First-principles data

Compound, Space group, Case, Method, Remark, Result
NaAuRe2O8, "I-4, no. 82", at p = 4.5 GPa, DFT (PBEsol), -, volume change -8.316 %
CaSi2 (calcium disilicide), "Pnma, no. 62", same cell size and shape as BaSi2, HSE06@PBE, -, calculated direct band gap 1.629 eV
Sn3GeO8, Pmmm, -0.5% biaxial strain in the (001) plane, rigid-ion Morse (force field), -, total energy per atom referenced to zero strain 1.071 meV/atom; ⟨σ∥⟩ (tension positive) -3.013 GPa
Ti3TaAl8, Imm2, "+2% biaxial strain in the (010) plane, other dimensions held", vdW-DF-C09, -, density of states within about 0.4 eV of the Fermi energy 0.490 states/eV per atom
CrFeZnAl, "P4mm, no. 99", -, DFT (PBEsol), -, density of states at the Fermi energy 0.531 states/eV per atom; mean Fermi speed 2.634 10⁵ m/s; electron spin polarization in an energy window around EF -45.79 %; largest atomic spin magnetic moment 3.133 μB
LaY3O6, P3m1, -, DFT (PBEsol), -, a-axis length 3.710 Å; c-axis length 11.69 Å; density 5.977 g/cm3; avg. NN distance rNN 2.297 Å
MgZnSn2O6, R3, +3.6% biaxial strain in the (0001) plane, WC, doubtful: it includes the strain energy of another functional's geometry, total energy per atom referenced to zero strain 32.99 meV/atom
MgCu6Zn, "P4/mmm, no. 123", -, DFT (PBEsol), -, density of states within about 0.2 eV of the Fermi energy 0.288 states/eV per atom